Compound; Space group; Case; Functional; Remark; Result
the gas-phase protolysis Rh(hfac)(CO)2 + HN(CH3)2 → Rh(N(CH3)2)(CO)2 + Hhfac; -; Hhfac: hexafluoroacetylacetone (enol), hfac: hexafluoroacetylacetonate; collision-limit rate theory on PW6B95-D3(BJ)//ωB97X-D3(BJ); "the same calculation in ωB97M-V missed its lab check on rates; no saddle was found, and the real rate may be far lower"; "upper bound on log10 k_HPL at 100 °C (k in cm³/molecule/s) -29.0; upper bound on log10 k_HPL at 200 °C (k in cm³/molecule/s) -24.5; upper bound on log10 k_HPL at 300 °C (k in cm³/molecule/s) -21.6; upper bound on log10 k_HPL at 400 °C (k in cm³/molecule/s) -19.5"
clean InSb (110) facet; -; "reaction PH3(g) → PH2* + H* (dissociative adsorption; PH2 goes to the In atom and H to the Sb atom) at two bonded surface atoms (bare In and bare Sb), 1.80 nm² cell"; transition-state theory on rev-vdW-DF2//r²SCAN+rVV10; r2SCAN+rVV10 missed its lab check on barriers; "log10 of the number of barrier crossings per second per free site from the gas at 1 Torr, 300 °C -5.4; log10 of the number of barrier crossings per second per free site from the gas at 1 Torr, 400 °C -4.2; log10 of the number of barrier crossings per second per free site from the gas at 1 Torr, 500 °C -3.3; log₁₀ of the first-order rate constant for reaction from the adsorbed state, in s⁻¹, at 300 °C 0.2; log₁₀ of the first-order rate constant for reaction from the adsorbed state, in s⁻¹, at 400 °C 2.0; log₁₀ of the first-order rate constant for reaction from the adsorbed state, in s⁻¹, at 500 °C 3.3"
monoclinic ZrO2; -; point defect Ir(Zr), charge +2, spin 3/2, about C1 symmetry, nucleus: Ir with 6 O at 1.87 to 2.01 Å, part of the defect and with the most spin; DD-PBE0 on HSE06 geometries; "transition-metal guests' couplings missed their lab check; much of the isotropic part may be the PAW potential's error; the PAW potential made test molecules' isotropic parts too large; the orbital term is left out, and may be large; the isotropic part lacks core polarization"; ¹⁹³Ir isotropic hyperfine parameter a -72.1 MHz
an O vacancy with added H near the interface of amorphous Al2O3 on β-Ga2O3(-201); -; 0.7 Å into the amorphous Al2O3 from interface 2; HISS; "one site in one model; shallow levels aren't counted; the passivant doesn't stay bonded at the defect; its depth differs with its charge"; "stable charge state q for EF at valence-band maximum of β-Ga2O3 3 e; preferred charge state for Fermi level at CBM (β-Ga2O3) 1 e"
(101)-oriented alpha-cristobalite SiO2 with 4.9 Q3 Si-OH surface sites per nm²; -; "band of the Si-O stretch of OH bonded to Si (mixed with the bend of OH bonded to Si; motion of the slab's own bonds; 5 modes per cell) at the reacting site before the step O-H* + Ir(EtCp)(cod) → O-Ir(cod)* + EtCpH (cod = 1,5-cyclooctadiene), 1.6 nm² cell"; rev-vdW-DF2; -; average length of the bonds undergoing the stretching vibration 1.644 angstrom
otherwise adsorbate-free β2(2×4) GaAs(001); -; "reaction AsH3(g) + CH3* → AsH2* + CH4(g) (exchange with a surface group; the molecule's H atom bonds to the surface group's C atom, and the rest of the molecule stays on the surface) at a surface Ga atom at the trench's edge, a neighbouring As bears H, 2.55 nm² cell"; transition-state theory on RPBE//r²SCAN+rVV10; not checked against measurements; "log10 of the number of barrier crossings per second per free site from the gas at 1 Torr, 400 °C -8.0; log10 of the number of barrier crossings per second per free site from the gas at 1 Torr, 550 °C -6.1"
adsorbate-free β-Si3N4(0001); -; "surface Si atom (bonded to 3 N, and to N of the adsorbate; 0.2 Å below the adsorbate-free surface's top heavy atom; Si-N 1.73 to 1.76 Å, Si-adsorbate N 1.74 Å) beside intact adsorbed SiH2(NHtBu)2, coverage 0.67 per nm²"; PBEsol ΔSCF on r²SCAN+rVV10 geometries; "its lab check passed, but had no case like this; the surface is metastable, as it has a lower form; partly dissociated, with a bond stretched by over 18%; at best metastable, as a reacted form is lower"; "Si 2p3/2 core-level binding energy (CLBE, from the surface's pre-adsorption vacuum level, aligned to one measured peak) 107.22 eV; binding energy offset of the silicon 2p3/2 photoemission peak from the substrate's own peak 0.50 eV"
wurtzite GaN; P63mc; Si on Ga's site next to interstitial H, net spin 1 μB at charge +1 and 0 μB at charge 0; r2SCAN; "one charge is never the lowest (negative U); the pair isn't bound at some charges"; "configuration-coordinate difference ΔQ between the q = +1 and q = 0 equilibrium geometries 1.84 amu^½ Å; peak atomic displacement for the +1/0 charge-state pair 0.24 angstrom"
gas-phase dissociative ionization e⁻ + Nb(O)H(OiPr)2 → NbH(OiPr)2 + O⁺ + 2 e⁻; -; -; B2GP-PLYP-D3(BJ)//ωB97X-D3(BJ); not checked against measurements; reaction threshold energy from thermochemistry at 0 K 21.49 eV
IrSi; Pnma; I bound to the Ir vacancy, I next to 6 Si and 4 Ir, including the vacancy's formation, I taken from HI with release of H2, removed Ir referred to the pure element; r²SCAN+rVV10 on rescaled r²SCAN geometries; not checked against measurements; "E_sol (no ZPE) 5.54 eV; ZPE-corrected solution energy (ZPE from r2SCAN) 5.55 eV"
gas-phase dissociation V(O)Et3⁻ → V(O)Et2⁻ (rearranged) + C2H5; -; -; ωB97M-V//ωB97X-D3(BJ); not checked against measurements; D(0 K) 2.27 eV
bcc-Mo Σ17(530)[001] STGB (solute: Sc); -; 1.15 solute atoms per nm²; PBEsol; the same calculation in r2SCAN missed its lab check; min. E_seg, E(most stable segregation site) − E(most stable site in bulk Mo) -0.39 eV